Simulation summary

Compound & Case & Theory & Remark & W 4f7/2 core-level binding energy relative to E$_F$ (calibrated against one experimental peak) [eV] & ΔE$_B$(W 4f7/2) relative to the substrate line [eV] \\
\hline
pristine W(110) & surface W atom (bonded to 10 W, and to N of the adsorbate; 0.1 Å above the adsorbate-free surface's top heavy atom) beside intact adsorbed trimethyl(pyrrolidino)silane, adsorbate coverage of 0.88 per nm² & RPBE ΔSCF on r2SCAN+rVV10 geometries & its lab check passed, but had no case like this & 31.34 & -0.05 \\